At the PBE+U level, Gd5Ga2P (Amm2, orthorhombic) shows a net spin moment of 4.76 μ_B/atom.
According to BEEF-vdW, MnFeCo6Ga4 (I4/mmm, tetragonal) has a net spin moment of 0.79 μ_B/atom.
At the DFT (PBEsol) level, Hf8NiCo3 (P4/mmm, tetragonal) (+2.25% equibiaxial strain in (001)) (remark: doubtful: two programs disagree under PBEsol) shows a net spin moment of 0.09 μ_B/atom.
At the r2SCAN+D3(BJ) level, MgVF6 (C2/m, monoclinic) shows a net spin moment of 0.12 μ_B/atom.
According to DFT (PBEsol), Na2OsCl6 (R-3, rhombohedral) has a net spin moment of 0.22 μ_B/atom.
According to WC, Li3CeSb2 (P-3m1) (+3.6% shear strain between [11-20] and [1-100]) has a net spin moment of 0.16 μ_B/atom.
According to r2SCAN+rVV10, Fe5Ge (P4/mmm, tetragonal) has a net spin moment of 2.14 μ_B/atom.
According to LAK, CoAu4Cu5 (P3m1, trigonal) has a net spin moment of 0.20 μ_B/atom.
At the r2SCAN meta-GGA level, MnTiMoCo (P4mm, tetragonal) (remark: doubtful) shows a net spin moment of 0.70 μ_B/atom.
At the PBEsol+SOC level, AlMnPd6 (P4/mmm, tetragonal) shows a net spin moment of 0.51 μ_B/atom.
At the r2SCAN meta-GGA level, Sr2RuZnO6 (I4/m) shows a net spin moment of 0.20 μ_B/atom.
At the HSE06 hybrid DFT level, Fe7Ni (Pmmm, orthorhombic) (-1.5% equibiaxial strain in (001)) shows a net spin moment of 2.66 μ_B/atom.
At the r2SCAN meta-GGA level, CoMn7B4 (Amm2, orthorhombic) (cell parameters taken from CoNi7B4) (remark: doubtful) shows a net spin moment of 0.69 μ_B/atom.
According to DFT (PBEsol), La2NiPtO6 (P21/c) (spins alternating (001) planes) has a net spin moment of 0.00 μ_B/atom.
At the mTASK level, MnNiS2O8 (P-3m1, trigonal) shows a net spin moment of 0.58 μ_B/atom.
According to r2SCAN meta-GGA, Mn3CuAl4 (Pmmm, orthorhombic) (+2.4% equibiaxial strain in (001)) has a net spin moment of 1.07 μ_B/atom.
According to DFT-LDA, MnIr3Al2 (P-3m1, trigonal) (AFM ↑↑↓↓) has a net spin moment of 0.00 μ_B/atom.
At the r2SCAN meta-GGA level, CMn2 (C2/m, monoclinic) (AFM ↑↑↓↓) shows a net spin moment of 0.00 μ_B/atom.
At the AM05 level, CaCo2AsP (I4mm) shows a net spin moment of 0.22 μ_B/atom.
At the DFT-LDA level, YCo2As2 (I4/mmm, tetragonal) shows a net spin moment of 0.26 μ_B/atom.
At the v2-sregTM level, FeIrCuZn (F-43m, cubic) shows a net spin moment of 0.83 μ_B/atom.
According to DFT (PBEsol), Mn2CoAuSb2 (P-4m2) has a net spin moment of 1.33 μ_B/atom.
At the HSE06+D3(BJ) level, C8H20AsLiO4 (C2/c, monoclinic) (under an applied pressure of 3 GPa) shows a net spin moment of 0.06 μ_B/atom.
According to DFT (PBEsol), Cr3SnO8 (P2, monoclinic) has a net spin moment of 0.50 μ_B/atom.